- α-alumina in R3̄c, rhombohedral, Zr on the Al site adjacent to Zr on the Al site, lowest formation energy configuration for each q: DFT-HSE06 (remark: the supercell may bias an open shell's anisotropy; not checked against measurements) algebraically smallest eigenvalue of Pij, the elastic dipole tensor, in the +1 charge state with EF at the valence-band edge (positive if the crystal expands) 32.9 eV, median eigenvalue of Pij for q = +1 and EF = Ev (positive = lattice expansion) 36.8 eV, elastic dipole tensor, max. principal value (q = +1, EF at VBM, > 0 for expansion) 36.8 eV
- m-hafnium oxide, Sc on the Hf site adjacent to Sc on the Hf site, lowest formation energy configuration for each q: DFT-r2SCAN (remark: the pair may not be bound; not checked against measurements) algebraically smallest eigenvalue of Pij, the elastic dipole tensor, in the -2 charge state with EF at the valence-band edge (positive if the crystal expands) -1.4 eV, median eigenvalue of Pij for q = -2 and EF = Ev (positive = lattice expansion) -0.2 eV, elastic dipole tensor, max. principal value (q = -2, EF at VBM, > 0 for expansion) 8.2 eV